First-principles data

formula, space group, system, method, remark, result
trigonal SnW2Se8, P-3m1, -, HSEsol, -, computed electronic band gap 0.0 eV
tetragonal MgSc3Au2, P4/mmm, -, r²SCAN, -, D_calc 7.439 g cm⁻³; avg. NN distance r_NN 2.935 Å; unit-cell parameter a 3.458 Å; lattice parameter c 10.33 Å; avg. NN distance at the Au site (8 neighbors) 2.940 Å
hexagonal LiZr3C2, P63/mmc, -, r²SCAN, -, formation energy per atom -0.7 eV per atom
tetragonal Mo3Mn5, P4/mmm, -, r²SCAN, doubtful, density of states within about 0.2 eV of the Fermi energy 0.951 states/eV per atom; spin polarisation of the electronic states near the Fermi level -15.67 %; maximum local spin moment 3.388 μB
rhombohedral Nb2TiTa2C5, R3m, -, TASK, -, density of states within about 0.2 eV of the Fermi energy 0.281 states/eV per atom
orthorhombic ScNiAl2, Cmcm, "+3.6% uniaxial strain along [100], other dimensions held", r²SCAN, -, density of states within about 0.2 eV of the Fermi energy 0.430 states/eV per atom; elastic strain energy 12.12 meV/atom; σ_uniaxial (tensile > 0) 6.738 GPa
Cs5AgO2Te, P4/mmm, -, MACE-MPA-0 (machine-learned potential), without LO-TO splitting, highest phonon wavenumber at q = 0 (without LO–TO splitting) 480 cm^-1
orthorhombic Ti4RhCu, Cmmm, on the lattice of Hf4RhCu, GGA-PBEsol, -, density of states within about 0.2 eV of the Fermi energy 0.770 states/eV per atom
orthorhombic SrPdFeAs2, F222, -, r²SCAN, -, density of states within about 0.4 eV of the Fermi energy 0.477 states/eV per atom; maximum local spin moment 2.821 μB
triclinic C11H24Cl6Al2Te2, P-1, -, rVV10, -, frequency of the lowest Γ-point optical mode (negative values denote imaginary frequencies) 22.98 cm^-1
cubic Sr2HfFeO6, Fm-3m, -, r²SCAN, "doubtful: the run may have ended in a false, metastable or unconverged electronic or spin state", Hill-averaged Young's modulus 248.4 GPa; C11 299.8 GPa; C12 37.31 GPa
orthorhombic Nb3C2N, Immm, -, PET-OMAD-S (machine-learned potential), -, incompressibility 285 GPa